Calculated properties

formula, space group, system, method, result
RuAl3, Cmcm, on the lattice of NiAl3, r²SCAN, mean density of states in a window of roughly ±0.2 eV centred on EF 0.348 states/eV per atom
tetragonal CdPb2SeTe2, I-4m2, lattice fixed to that of CdHg2SeTe2, PET-OMAD-S (machine-learned potential), lowest Γ-point phonon frequency excluding acoustic modes (imaginary reported as negative) -63.36 cm-1